formula	symmetry	case	method	remark	specific surface energy [J/m^2]
Pb5Se4Te	Immm	(001) surface, 10.9 Å film	PET-OMat-S (machine-learned potential)	-	0.38
Pb4SnS5(11-20) surface	No. 166	6.2 Å thick layer	PBEsol	-	0.51
Co4PdNi(010) surface	No. 38	7.6 Å thick layer	EAM (force field)	-	2.05
Ag3In	I4/mmm	(100) surface, 4.2 Å film	PET-MAD-S 1.6 (machine-learned potential)	-	0.87
InAuNiSn(010) surface	No. 12	6.2 Å thick layer	HSE06	doubtful: it includes the strain energy of another functional's geometry	0.95
HfPtSi2(010) surface	No. 31	5.7 Å thick layer	r²SCAN+rVV10	doubtful: it includes the strain energy of another functional's geometry	1.74
NaN3	R-3m	(10-10) surface, 5.3 Å film	LDA	doubtful: it includes the strain energy of another functional's geometry	0.47
Mo2AsS2(010) surface	No. 11	6.3 Å thick layer	HSE06	doubtful: it includes the strain energy of another functional's geometry	1.30
Ru3Ir(11-20) surface	No. 187	5.4 Å thick layer	PBEsol	-	3.80
Ca2Cu2Ga(010) surface	No. 15	11.1 Å thick layer	PET-MAD-S 1.6 (machine-learned potential)	-	0.93
Sc3NiZn2(110) surface	No. 123	4.6 Å thick layer	HISS	doubtful: it includes the strain energy of another functional's geometry	1.42
SrMgIrO6(11-20) surface	No. 149	5.2 Å thick layer	PBEsol	-	0.67